Calculated properties

| crystal | symmetry | case | functional | remark | result |
|---|---|---|---|---|---|
| gas-phase reaction LaCl2(NHtBu) → LaCl2 + NHtBu | - | - | a collision-limit estimate on ωB97M-V//PBE0-D3(BJ) | not checked against measurements | common logarithm of an upper bound on the high-pressure-limit rate constant in s⁻¹ at 200 °C -25.5; common logarithm of an upper bound on the high-pressure-limit rate constant in s⁻¹ at 300 °C -17.6; common logarithm of an upper bound on the high-pressure-limit rate constant in s⁻¹ at 400 °C -12.1 |
| reaction of MoCl₄ with SiHCl₃ to form Mo(SiCl₃)Cl₃ and HCl in the gas phase | - | - | ωB97X-D3(BJ) (ωB97X-V for some structures) | - | triplet-path activation entropy from the free reactants (298 K, 1 bar) -158.3 J/(mol K); zero-point correction to the triplet barrier height measured from the separated reactants -6.9 kJ/mol |
| clean Mo(110) | - | reaction [C4H4N]* + MoO2Cl2 → Cl* + [C4H4N]MoO2Cl* at a full inhibitor layer of pyrrole (bound by pyrrole → C4H4N* + ½ H2; 4.6 per nm²), lateral cell area: 1.54 nm² | rev-vdW-DF2//r2SCAN+rVV10 | not checked against measurements; from a constrained structure, not a true saddle; the adsorbed precursor is ionized, so this holds only at about one per cell | ETS − EIS, with the adsorbed state as initial state (IS) 0.88 eV |
| Mg adatom on a free-standing 1H-MoSe₂ monolayer containing a single top-layer Se vacancy | - | initial adsorption site, atom arriving from below | r2SCAN+rVV10 | - | Bader charge of Mg 1.04 e; Hirshfeld magnetic moment of Mg 0.66 μ_B; total magnetization 0 μ_B; minimum Mg–Se distance 2.67 Å |
| O vacancy with added NH near the interface of amorphous HfO₂ on amorphous In₂O₃ | - | d_int = 1.0 Å (in a-HfO₂, from interface #1) | TASK | one site in one model; a metastable level in HSE06; the passivant doesn't stay bonded at the defect; its depth differs with its charge; the same calculation in HSE06 missed its lab check | defect level (+3/+2) above EV of a-In₂O₃ 0.89 eV |
| (110) facet of ZnF₂ | - | reaction ZnCl* + F* → Zn vacancy + ZnFCl(g) at a top Zn atom (originally bonded to 5 F), lateral cell area of 1.65 nm² | RPBE//r2SCAN+rVV10 | not checked against measurements | ΔE_des of the etch product 1.29 eV |
| amorphous Si3N4 with 4.3 NH2 and 4.3 NH per nm² | - | reaction [C5HF6O2]* + Hf(NMe2)4 → NMe2* + [C5HF6O2]Hf(NMe2)3 (Hf(NMe2)4 = tetrakis(dimethylamido)hafnium) at a full inhibitor layer of hexafluoroacetylacetone (enol) (bound by Hhfac + NH2* → C5HO2F6* + NH3; 1.7 per nm²), 1.16 nm² cell, gas at 10 Pa | transition-state theory on rev-vdW-DF2//r2SCAN+rVV10 | not checked against measurements; its edge-sharing tetrahedra may be unusually reactive; one patch of a glass that a learned potential made; the slab has a lower form; with estimated vibrations | log10 of the forward rate constant from the adsorbed state (s⁻¹) at 250 °C -12.0 |
| aqueous-phase hydrolysis of the Ge-O linkage by water in the Ge(OH)₃-OGeH₃ cluster representing GeO₂ | - | 3 additional explicit water molecules, pure water, associative mechanism | PBE0-D3(BJ)/SMD//B3LYP-D4 | this method missed its lab check; the change with temperature is unreliable | log10(k_Eyring/s⁻¹) per bond at 80 °C in pure water 2.1; log10(k_Eyring/s⁻¹) per bond at 160 °C in pure water 2.2 |
| originally adsorbate-free Ge(100) with buckled dimer rows in p(2×2) order, with 0.8 HF nm⁻² added by adsorption | - | removal of one surface atom as GeF(g), lateral cell area of 1.28 nm² | rev-vdW-DF2//r2SCAN+rVV10 | not checked against measurements; an upper bound | ΔE_removal at the most favorable site found, with any ligands drawn from the surface 3.83 eV |
| CdS | F4̄3m | four-layer ABAB-stacked (hexagonal) inclusion on (111), two-interface total | r2SCAN meta-GGA | - | expansion normal to the fault plane -0.017 Å; electron potential-energy step across the fault, towards the cation face 0.149 eV |
| Ir(CH₂CHCH₂)₃* on Si-terminated IrSi(011) (setting with b < a < c) | - | - | rev-vdW-DF2 | this method missed its lab check on binding energies | adsorption Gibbs free energy ΔG_ads(T, p) at T = 200 °C and p = 10 Pa, harmonic approximation -0.79 eV; adsorption Gibbs free energy ΔG_ads(T, p) at T = 300 °C and p = 10 Pa, harmonic approximation -0.49 eV; adsorption Gibbs free energy ΔG_ads(T, p) at T = 400 °C and p = 10 Pa, harmonic approximation -0.19 eV |
| InGaZnO₄ | P2/m | vacancy-hydrogen pair (Vac_Zn–Hᵢ), Ga and Zn ordered in rows, charge 0, spin 1/2, about C1 symmetry, nucleus: O with 1 Ga at 1.94 Å and 3 In at 2.21 to 2.23 Å, 2.67 Å from the atom with the most spin | HSE06 hybrid DFT | this charge is never the stable one | smallest-magnitude principal value of the ¹⁷O hyperfine tensor 1.46 MHz; principal component of A(¹⁷O) with the second-largest magnitude 1.53 MHz; ¹⁷O HFC principal value Aii (greatest in magnitude) -20.1 MHz; core-polarisation term of the isotropic ¹⁷O HFCC 5.88 MHz |
| single lithium adatom on an unsupported perfect monolayer of h-BN | - | - | r2SCAN+rVV10 | not checked against measurements | penetration barrier through the sheet from the landing site 6.70 eV |
| *O₃ → *O₂ + *O on Rh(111) predosed with oxygen to 9.9 atoms nm⁻² | - | simulation cell of 1.01 nm² in the surface plane | harmonic transition-state theory on r2SCAN+rVV10//rev-vdW-DF2 | the same calculation in rev-vdW-DF2 missed its lab check on clean surfaces' barriers; the layer rearranges into a higher form than its reference, and a lower one may exist; it may split as it lands; the saddle has no imaginary mode on a rigid slab; the search may have missed a lower arrangement of the layer; the slab's lower magnetic state isn't used | log10 of the rate constant of the forward reaction in s⁻¹ at 200 °C 8.3; log10 of the rate constant of the forward reaction in s⁻¹ at 300 °C 9.0; log10 of the rate constant of the forward reaction in s⁻¹ at 400 °C 9.6 |
| 2H-WS₂ | - | substitutional ruthenium on the tungsten site, under the most favourable growth conditions for the dopant, Δμ_Ru = 0 eV and Δμ_W = -0.53 eV relative to the elemental phases | r2SCAN+rVV10 with HSE06 band edges | not checked against measurements | formation energy at the VBM for charge state +2 1.94 eV; formation energy at the VBM for charge state +1 1.90 eV; formation energy at the VBM for charge state 0 2.40 eV; defect formation energy E^f for a mid-gap Fermi level 2.40 eV |
| HfO2/SiO2 on Si0.75Ge0.25(001) strained to Si | - | mean line of the regular Ge atoms inside the Si0.75Ge0.25 in a stack | HSE06 ΔSCF | one small model of the interface; the alloy is an ordered stand-in | offset of the Si₀.₇₅Ge₀.₂₅-VBM-referenced Ge 2p binding energy from the vacuum-referenced value for GeH₄ vapor -7.98 eV |